First-principles data

## NiBr2 (R-3m), sheet, 1 layer
r2SCAN+rVV10 results
formation energy per atom: -0.85 eV/atom

## GaAl2As2Sb (Cm)
PET-OMAD-S (machine-learned potential) results
formation energy per atom: -0.28 eV/atom

## TiPd2Zn (No. 123)
DFT (PBEsol) results
formation energy per atom: -0.56 eV/atom

## Pb4SnS5 (No. 71)
DFT-LDA results
formation energy per atom: -0.60 eV/atom

## HfZrO4 (Pmmn)
DFT (PBE) results
formation energy per atom: -3.45 eV/atom

## ScIn3O6 (No. 8)
DFT-LDA results
formation energy per atom: -2.26 eV/atom

## Ni4Mn3Al (No. 229)
DFT (PBEsol) results
formation energy per atom: -0.13 eV/atom

## Y6TaNbO14 (No. 12)
revPBE results
remark: doubtful: it includes the strain energy of another functional's geometry
formation energy per atom: -3.21 eV/atom

## ZrSnS4 (No. 10), freestanding sheet, 1 layer
rVV10 results
formation energy per atom: -0.95 eV/atom

## Al4Ga2PAs2Sb3 (Pm)
DFT-LDA results
formation energy per atom: -0.29 eV/atom

## orthorhombic tridymite (SiO2) (No. 20)
PBE+D3 results
remark: doubtful: it includes the strain energy of another functional's geometry
formation energy per atom: -2.61 eV/atom
experiment: SiO2 (alpha quartz, P3121): formation enthalpy -910.94 kJ/mol, or -3.1471 eV/atom

## ZrVC2 (P4/mmm)
PET-OMat-S (machine-learned potential) results
formation energy per atom: -0.50 eV/atom